Ba₅ZnIn₂ [Pbam] by SevenNet-0 (machine-learned potential) (remark: without LO-TO splitting) => highest Γ-point phonon frequency 99 cm-1
YInI₆ [C2] by PET-OMAD-S+D3(BJ) (machine-learned potential) (remark: without LO-TO splitting) => highest Γ-point phonon frequency 187 cm-1
LaYBi [I4/mmm] by SevenNet-0 (machine-learned potential) (remark: without LO-TO splitting) => highest Γ-point phonon frequency 118 cm-1
Mg₅Rh₆Bi [Cmmm] by PET-OMAD-S (machine-learned potential) (remark: without LO-TO splitting) => highest Γ-point phonon frequency 325 cm-1
LiTaIrAl [F4̄3m] by GGA-PBEsol (remark: without LO-TO splitting) => highest Γ-point phonon frequency 457 cm-1
CoAgAl₂ [I4̄m2] by EAM (force field) (remark: doubtful: it relaxed to a cell whose proportions differ from the given one's by over 8%; without LO-TO splitting) => highest Γ-point phonon frequency 294 cm-1
Cs₂Zn₂STe₂ [C2/m] by GGA-PBEsol (remark: without LO-TO splitting) => highest Γ-point phonon frequency 352 cm-1
MoPt₅Cu₄ [P4/mmm] by PET-OMAD-S (machine-learned potential) (remark: without LO-TO splitting) => highest Γ-point phonon frequency 230 cm-1